First-principles data

Ca on the Al site at the 180° domain boundary on the (10-10) plane in wurtzite AlN, zigzag inversion domain boundary (IDB*), charge state q = -1, one defect per 185 Å² of wall, planar wall motion
functional: r²SCAN+rVV10
remark: not checked against measurements
barrier for the same area of wall without the defect: 6.034 eV

amorphous Si3N4, surface groups: 4.3 NH2/nm² + 4.3 NH/nm², inhibitor layer of butylamine (bound by BuNH2 → C4H11N*), 1.16 nm² surface unit cell
functional: r²SCAN+rVV10
remark: this method missed its lab check on layers' densities and losses; one patch of a glass that a learned potential made; sensitive to the site; the slab has a lower form
reaction energy per added molecule (from 0 to 0.9 per nm²): -1.02 eV

In-Ga-Zn oxide (amorphous, 3:1:2 metal atomic ratio), O atom (bonded to 4 In; 3.24 Å from the defect) at an O vacancy (charge +2; the missing O was bonded to 2 In, 1 Ga and 1 Zn; nearest metals In at 2.1 Å, In at 2.3 Å, Ga at 2.4 Å, Zn at 2.9 Å and Ga at 3.3 Å)
functional: r2SCAN
remark: such values missed their lab check; a learned potential made the glass; includes a lasting rearrangement of the glass
quadrupole coupling C_Q of ¹⁷O: 1.67 MHz
field-gradient asymmetry η: 0.48

gas-phase dissociative electron attachment e⁻ + AlMe(iBu) → AlMe + iBu⁻
functional: r²SCAN-D4//ωB97X-D3(BJ)
remark: not checked against measurements
thermochemical threshold energy at 0 K: 1.90 eV

tetragonal MoSi2 (molybdenum disilicide) in No. 139, vacancy-mediated Zn diffusion, replacing silicon, paired with a vacancy on the Si sublattice, rich limits from elemental solids or vacancy formation energy falling to zero, secondary compounds ignored
functional: r2SCAN
remark: this method missed its lab check; may not be converged with the cell's size; diffusion in real samples may be far faster
activation energy of diffusion with equilibrium vacancies (Mo-rich): 2.69 eV
activation energy of diffusion with equilibrium vacancies (Si-rich): 3.40 eV

clean Si(001)-(2×1) with one C atom in the nearest equivalent top-layer site not bonded to the reaction site, reaction SiH3CH3(g) → SiH2CH3* + H* (dissociative adsorption) at the two atoms of one dimer (bare Si and bare Si), surface cell area 2.36 nm²
functional: HSE06-D3(BJ)//r²SCAN+rVV10
remark: r2SCAN+rVV10 missed its lab check on barriers
activation barrier (from the adsorbed state): 0.25 eV
transition-state energy (relative to the separated reactants): -0.41 eV
reverse barrier: 2.02 eV

an isolated pair of neutral V and Ge atoms, lowest electronic state found, positive if the Ge end is positive
functional: scalar-relativistic r²SCAN
dipole moment (2 Å apart): -2.81 D
dipole moment (2.2 Å apart): -3.14 D

I in place of one Al atom 2.7 Å below the Al-terminated γ-TiAl(110) surface, indices of the four-atom cell
functional: rev-vdW-DF2
remark: this method missed its lab check on pure metals
substitution energy (I taken from gaseous HI minus ½ H2, Al returned to solid Al): 2.18 eV
segregation energy (from the like site 5.5 Å deep, negative if this site is favored): 0.02 eV

tetragonal (P42/nmc) HfO2 with Sn on 6.25% of the cation sites, clamped to the polar phase's (111) plane at 0% biaxial strain, in its own lowest orientation, one quasi-random Hf30Sn2O64 cell
functional: r²SCAN+rVV10
remark: not checked against measurements; the tetragonal cell is distorted, and is tetragonal only on average
shortest edge of the pseudocubic cell: 5.058 Å
middle edge of the pseudocubic cell: 5.065 Å
longest edge of the pseudocubic cell: 5.210 Å

rutile TiO2, commensurately strained (001) film on WO2, I-4 structure, indexed on the ideal rutile cell with a ≤ b
functional: PBEsol on r²SCAN+rVV10 geometries
remark: not checked against measurements
mean Born effective charge of Ti along a: 4.80 e
mean Born effective charge of Ti along b: 4.80 e
mean Born effective charge of Ti along c: 7.19 e
mean Born effective charge of O along a: -2.40 e
mean Born effective charge of O along b: -2.40 e
mean Born effective charge of O along c: -3.60 e

uncovered (110) face of molybdenum, Cu atom (in C10H14CuO4; bonded to O and C, and to 3 Mo of the surface) of the adsorbed product of the step Cu(acac)2 → Cu(acac)* + acac*, adsorbate coverage of 0.89 per nm²
functional: PBEsol ΔSCF on r²SCAN+rVV10 geometries
remark: its lab check passed, but had no case like this; its calibration, in a metal, may not carry over; the product may have lower forms; less sure for a transition metal in a compound
core-level Cu 2p3/2 binding energy (from the Fermi level, calibrated to one measured line): 932.71 eV

monoclinic ZrO2 in P21/c, vacancy of O, on the O site with 3 Zr neighbours at a mean 2.09 Å, net spin 1 μB at charge +1 and 0 μB at charge 0, in a metastable form at charge 0
functional: HISS + one-dimensional multiphonon theory with HSE06 coupling
remark: other routes probably dominate; such values missed their lab check badly, and real capture can be far faster
direct multiphonon capture cross-section at 300 K (electron capture at charge +1): 3.3e-15 cm²